{"formula": "a-Al2O3 with a surface OH coverage of 7.2 per nm²", "case": "FC6H4NH2 adsorbed, supercell area of 1.11 nm²", "xc": "transition-state theory on HSE06-D3(BJ)//r2SCAN+rVV10", "remark": "not checked against measurements; one patch of a glass that a learned potential made; the slab has a lower form", "Arrhenius activation energy of molecular desorption (250 °C) [eV]": 1.35, "log10 of the rate constant of molecular desorption in s⁻¹ (150 °C)": 2.2, "log10 of the rate constant of molecular desorption in s⁻¹ (250 °C)": 5.3, "log10 of the rate constant of molecular desorption in s⁻¹ (350 °C)": 7.4, "log10 of the rate constant of molecular desorption in s⁻¹ (450 °C)": 8.9}
{"formula": "bixbyite In2O3", "sg": "Ia-3, #206", "case": "O monovacancy, in the q = +2 charge state", "xc": "r2SCAN meta-GGA", "Bader charge of In (one atom 2.3 Å from the defect's centre) [e]": 1.84, "Bader charge of In (mean over 2 atoms 2.4 Å from the defect's centre) [e]": 1.87, "Bader charge of In (one atom 2.5 Å from the defect's centre) [e]": 1.86, "Bader charge of O (mean over 2 atoms 2.6 Å from the defect's centre) [e]": -1.27, "Bader charge of O (mean over 2 atoms 2.7 Å from the defect's centre) [e]": -1.27, "Bader charge of O (one atom 2.8 Å from the defect's centre) [e]": -1.28}